At the rev-vdW-DF2 level, the reaction Ru(chd)(CO)3* → Ru(cyclo[CH2CHCHCHCHCH])(CO)3* + H* on Ru(0001) precovered with 10.1 O per nm² (1.59 nm² cell, chd: 1,3-cyclohexadiene) (remark: this method missed its lab check on clean surfaces' barriers; the clean surface's cell may differ in width; it binds differently on the clean surface) shows a TS energy shift, covered minus clean surface, gas-referenced of 2.90 eV.
According to RPBE//rev-vdW-DF2, the surface reaction HCOO_ads → CO2_ads + H_ads on Rh(111) with 11.9 × 10¹⁴ cm⁻² of preadsorbed F (supercell area of 1.01 nm²) (remark: the barrier may be too high, as the path starts above the reactants' lowest state; the saddle is mainly another motion than the bond's breaking; it binds differently on the clean surface) has a TS energy shift, covered minus clean surface, gas-referenced of 1.49 eV.
At the r²SCAN+rVV10//rev-vdW-DF2 level, the reaction MoCl2* → MoCl* + Cl* on Mo(110) precovered with 7.1 Cl per nm² (1.12 nm² cell) (remark: the same calculation in rev-vdW-DF2 missed its lab check on clean surfaces' barriers; the saddle has no imaginary mode on a rigid slab; the layer rearranges into a higher form than its reference, and a lower one may exist) shows a TS energy shift, covered minus clean surface, gas-referenced of 2.00 eV.